Calculated properties

Ca₂Mg in P4/mmm | r²SCAN | modulus of rigidity 14.1 GPa | elastic modulus (E) 35.0 GPa | Poisson's coefficient ν 0.24 | ρ 1.64 g/cm^3 | inverse volume compressibility 22.6 GPa | universal anisotropy index (5G_V/G_R + K_V/K_R − 6) 1.9
Mn₅Rh₃ in Cmmm | r²SCAN | ρλ along the worst axis 25.5 ×10⁻¹⁶ Ω m² | charge-current spin polarization P_j 18 %
ordered K₁.₅Na₀.₅US₃ in C2/m | r2SCAN+rVV10 | d_NN(U–S) 2.72 Å | d_NN(Na–S) 2.91 Å | d_NN(K–S) 3.07 Å
La₃SmN₄ in P2/c | r²SCAN | d_NN(Sm–N) 2.54 Å | d_NN(La–N) 2.58 Å
ordered Ba₀.₅Sr₀.₅O in R3̄m | r²SCAN | density of states effective mass for electrons 1.2 m₀ | effective DOS N_c (T = 300 K) 3.4e+19 cm^-3 | energy separation between the two lowest conduction bands 3.23 eV | effective mass of a hole (m*_h) 1.9 m₀ | m*_DOS,h 6.7 m₀ | 300 K effective density of valence-band states N_V 4.3e+20 cm^-3
Mg₃IrH₅ in C2 | r²SCAN | ΔE_f -0.37 eV per atom
RbCeTeSe in R3m | r2SCAN+rVV10 | magnetization M 0.00 μB per atom
Ca₂₈Al₁₁ in Imm2 | r²SCAN | N(E_F) 0.20 per eV per atom
Ba₂La₃Si₇ in P6̄2m | r²SCAN | colour parameter L* 75 | CIE 1976 a* coordinate -1 | b* 6 | C* 6
Cs₂GeCl₅F in I4mm | r2SCAN+rVV10 | density of states effective mass for electrons 0.66 m₀ | effective DOS N_c (T = 300 K) 1.4e+19 cm^-3 | energy separation between the two lowest conduction bands 3.41 eV | effective mass of a hole (m*_h) 2.1 m₀ | m*_DOS,h 4.0 m₀ | 300 K effective density of valence-band states N_V 2e+20 cm^-3
ordered Hf₁.₅Zr₀.₅Ni in Cmcm | r²SCAN | ΔE_f -0.32 eV per atom
MoMnGe in I4/mmm | r²SCAN | N(E_F) 0.49 per eV per atom
germanium phosphide in P3̄m1 | r2SCAN+rVV10 | Re ε_r at 633 nm wavelength 16 | imaginary part of the dielectric function at 633 nm 4.6
LuPt₂B in P6₂22 | r²SCAN | plasma energy 1.57 eV | square root of the mean-square Fermi velocity 2.67 ×10⁵ m/s | ρ_0λ product 60.3 ×10⁻¹⁶ Ω m² | minimum plasma frequency 1.41 eV | ħω_p (max) 1.84 eV | ρλ product along the best axis 51.7 ×10⁻¹⁶ Ω m²
ordered K₀.₅Na₀.₅LiSO₄ in P2₁2₁2₁ | r²SCAN | convex hull distance ΔE_hull 0.0 meV atom⁻¹ | cohesion energy 4.44 eV per atom | ρ 2.47 g/cm^3
La₂Rh₄PdAs₃ in P4̄m2 | r²SCAN | mean ε2 over 800–2500 nm (interband only, no Drude term) 32
HoB12 in Fm-3m | r²SCAN | mean atomic volume 8.0 A^3/atom
CoInSn4 in C2/c | r²SCAN | mean atomic volume 23.8 A^3/atom
Nb₂FeIn in P4/mmm | r²SCAN | 4d-projected local density of states at the Fermi level per eV per niobium atom 0.58 | 3d-projected local density of states at the Fermi level per eV per iron atom 0.35 | 5s-projected local density of states at the Fermi level per eV per indium atom 0.018 | 5p-projected local density of states at the Fermi level per eV per indium atom 0.13
Zr2IrGa3 in P63/mmc | r²SCAN | magnetization M 0.24 μB per atom
CaPd₂Si₂ in P4/nmm | r²SCAN | plasma energy 5.42 eV | square root of the mean-square Fermi velocity 7.01 ×10⁵ m/s | ρ_0λ product 12.0 ×10⁻¹⁶ Ω m² | minimum plasma frequency 3.93 eV | ħω_p (max) 6.03 eV | ρλ product along the best axis 9.34 ×10⁻¹⁶ Ω m²
C₁₂H₁₂I₃N₂Sb in P1̄ | r2SCAN+rVV10 | electron effective mass along an axis tilted 5 degrees from [110] 1.1 m₀ | electron effective mass along an axis tilted 14 degrees from [11̄0] 3.8 m₀ | conduction-band effective mass at 14° from the normal to the (001) plane 9.1 m₀
Ba₂CeRhO₆ in Fm3̄m | r²SCAN | magnetic moment at the Ce site -0.04 μB | magnetic moment at the Rh site 0.53 μB | magnetic moment at the O site 0.06 μB
yttrium scandate in P6₃/mmc | r²SCAN | E(VB) − E(VB−1) 0.26 eV
La₆Zn₃Al in P2₁/m | r²SCAN | mean net atomic charge of La from Bader analysis 0.88 e | mean net atomic charge of Zn from Bader analysis -1.25 e | mean net atomic charge of Al from Bader analysis -1.51 e
Y₆BiP₂Se₃ in C2/m | r2SCAN+rVV10 | reflectivity for light of wavelength 450 nm 28 % | reflectivity for light of wavelength 550 nm 22 % | reflectivity for light of wavelength 633 nm 20 % | reflectivity for light of wavelength 650 nm 19 %
IrZn₂ in Cmcm | r²SCAN | Re ε_r at 633 nm wavelength 0.77 | imaginary part of the dielectric function at 633 nm 21
La₂Ni₂Sn in Cmmm | r²SCAN | modulus of rigidity 19.5 GPa | elastic modulus (E) 53.6 GPa | Poisson's coefficient ν 0.37 | ρ 7.45 g/cm^3 | inverse volume compressibility 70.1 GPa | universal anisotropy index (5G_V/G_R + K_V/K_R − 6) 3.1
In(NH₃)₃Cl₃ in P1̄ | r2SCAN+SOC | spin-orbit-induced spin splitting in the valence band 0.00 meV | linear-in-k valence-band spin-splitting parameter 0.00 eV Å | spin-orbit-induced spin splitting in the conduction band 0.00 meV | linear spin-splitting coefficient of the conduction band 0.00 eV Å
ordered BaHf₀.₅Zr₀.₅N₂ in P4mm | r2SCAN+SOC | spin-orbit-induced spin splitting in the valence band 0.00 meV | spin-orbit-induced spin splitting in the conduction band 0.00 meV
Zn2Co3O8 in P63mc | r2SCAN+U | d_NN(Co–O) 1.82 Å | d_NN(Zn–O) 1.91 Å
TiSb3(PO4)6 in R3 | r2SCAN+U | C11 109 GPa | C12 17.0 GPa | C13 39.5 GPa | C33 83.8 GPa | C44 54.7 GPa | C14 -4.8 GPa